Calculations on CrO₃Sb [Pnma, orthorhombic] with r²SCAN+U with spin-orbit coupling yield a canting angle of the magnetic moments of 3.60 degrees and a weak moment m_WFM per magnetic atom of 0.181 μ_B. With r²SCAN with spin-orbit coupling, we obtain for NaOsO3 [Pnma] a canting angle of the magnetic moments of 1.87 degrees and a weak moment m_WFM per magnetic atom of 0.064 μ_B. With r²SCAN+U with spin-orbit coupling, we obtain for CuF₄Mo [I4₁md, tetragonal] a canting angle of the magnetic moments of 0.28 degrees and a weak moment m_WFM per magnetic atom of 0.013 μ_B.